DFT results

We ran PET-MAD-S 1.6+D3(BJ) (machine-learned potential) on ordered SrS$_{0.75}$Se$_{0.25}$ (Pm$\bar{3}$m) and found that its lowest optical-branch frequency at the BZ center (negative for an imaginary mode) is 78.44 cm-1, its lattice thermal conductivity at room temperature, averaged over x, y and z is 11.68 W/(m K) and its mean κ$_{lat}$ of the monoisotopic crystal at room temperature is 11.84 W/(m K). We ran PET-OMAD-S (machine-learned potential) on ScRhCuMg (F$\bar{4}$3m) and found that its aggregate compressional wave velocity V$_P$ is 4.988 km/s, its S-wave velocity of the polycrystalline material is 2.419 km/s and its Debye temperature Θ$_D$ from the average sound velocity is 324.4 K.